Simulation summary

Compound  Case  Functional  Zr-O Wiberg bond order (bond to the leaving group)  Intrinsic atomic orbital charge on the central Zr [e]  Intrinsic atomic orbital charge on the leaving O [e]
second intermediate in the aqueous cleavage of the Zr-O bond of Zr(OH)F2-OZr(OH)3 (a cluster model of ZrO2) by H2O2 (keeping its O-O bond)  3 further explicit waters, etchant at 1 mol/L, a path on which the metal first binds the new group; at this point: with the bond whole and a new group other than water on the metal  ωB97M-V/SMD//B3LYP-D4  0.79  1.74  -0.84